Simulation summary

Q: What does r²SCAN give for Al2Ca3 [C2/c]?
A: The imaginary part of the dielectric constant due to interband transitions at 3 eV is 4.7 and the imaginary part of the dielectric constant due to interband transitions at 5 eV is 4.6.

Task: estimate the r²SCAN result for Ni3Si [Pmmn].
Answer: imaginary part of the dielectric constant due to interband transitions at 0.5 eV 78, imaginary part of the dielectric constant due to interband transitions at 0.75 eV 50, imaginary part of the dielectric constant due to interband transitions at 1 eV 32, imaginary part of the dielectric constant due to interband transitions at 1.25 eV 29, imaginary part of the dielectric constant due to interband transitions at 1.5 eV 26 and imaginary part of the dielectric constant due to interband transitions at 2 eV 18

Task: estimate the r²SCAN result for Nb6FeGa2 [P-62m].
Answer: imaginary part of the dielectric constant due to interband transitions at 3 eV 19 and imaginary part of the dielectric constant due to interband transitions at 5 eV 13

Task: estimate the r²SCAN result for La2Ag2In [P4/mbm].
Answer: imaginary part of the dielectric constant due to interband transitions at 0.5 eV 57, imaginary part of the dielectric constant due to interband transitions at 0.75 eV 49, imaginary part of the dielectric constant due to interband transitions at 1 eV 36, imaginary part of the dielectric constant due to interband transitions at 1.25 eV 22, imaginary part of the dielectric constant due to interband transitions at 1.5 eV 19 and imaginary part of the dielectric constant due to interband transitions at 2 eV 16

Q: What does r²SCAN give for ScZn3Zr12 [P4/mmm]?
A: The imaginary part of the dielectric constant due to interband transitions at 0.5 eV is 97, the imaginary part of the dielectric constant due to interband transitions at 0.75 eV is 75, the imaginary part of the dielectric constant due to interband transitions at 1 eV is 55, the imaginary part of the dielectric constant due to interband transitions at 1.25 eV is 43, the imaginary part of the dielectric constant due to interband transitions at 1.5 eV is 35 and the imaginary part of the dielectric constant due to interband transitions at 2 eV is 21.

Q: What does r2SCAN+rVV10 give for Bi5Ca2In [Cmmm]?
A: The imaginary part of the dielectric constant due to interband transitions at 0.5 eV is 125, the imaginary part of the dielectric constant due to interband transitions at 0.75 eV is 84, the imaginary part of the dielectric constant due to interband transitions at 1 eV is 52, the imaginary part of the dielectric constant due to interband transitions at 1.25 eV is 35, the imaginary part of the dielectric constant due to interband transitions at 1.5 eV is 28 and the imaginary part of the dielectric constant due to interband transitions at 2 eV is 15.

Task: estimate the r²SCAN result for YbNi5 [P6/mmm].
Answer: imaginary part of the dielectric constant due to interband transitions at 0.5 eV 80, imaginary part of the dielectric constant due to interband transitions at 0.75 eV 55, imaginary part of the dielectric constant due to interband transitions at 1 eV 40, imaginary part of the dielectric constant due to interband transitions at 1.25 eV 30, imaginary part of the dielectric constant due to interband transitions at 1.5 eV 26 and imaginary part of the dielectric constant due to interband transitions at 2 eV 20

Task: estimate the r²SCAN result for La2RhSn8 [P4/mmm].
Answer: imaginary part of the dielectric constant due to interband transitions at 3 eV 15 and imaginary part of the dielectric constant due to interband transitions at 5 eV 6.6

Task: estimate the r2SCAN+rVV10 result for AsCa2GaGe [P2_1/m].
Answer: imaginary part of the dielectric constant due to interband transitions at 3 eV 12 and imaginary part of the dielectric constant due to interband transitions at 5 eV 7.5

Q: What does r²SCAN give for Au5Pt [Cmmm]?
A: The imaginary part of the dielectric constant due to interband transitions at 3 eV is 7.6 and the imaginary part of the dielectric constant due to interband transitions at 5 eV is 5.2.

Q: What does r²SCAN give for FeMn2Rh3 [P4/mmm]?
A: The imaginary part of the dielectric constant due to interband transitions at 0.5 eV is 69, the imaginary part of the dielectric constant due to interband transitions at 0.75 eV is 26, the imaginary part of the dielectric constant due to interband transitions at 1 eV is 18, the imaginary part of the dielectric constant due to interband transitions at 1.25 eV is 21, the imaginary part of the dielectric constant due to interband transitions at 1.5 eV is 27 and the imaginary part of the dielectric constant due to interband transitions at 2 eV is 26.

Q: What does r2SCAN+rVV10 give for LuPo [Fm-3m]?
A: The imaginary part of the dielectric constant due to interband transitions at 0.5 eV is 19, the imaginary part of the dielectric constant due to interband transitions at 0.75 eV is 9.3, the imaginary part of the dielectric constant due to interband transitions at 1 eV is 8.2, the imaginary part of the dielectric constant due to interband transitions at 1.25 eV is 8.6, the imaginary part of the dielectric constant due to interband transitions at 1.5 eV is 7.7 and the imaginary part of the dielectric constant due to interband transitions at 2 eV is 6.0.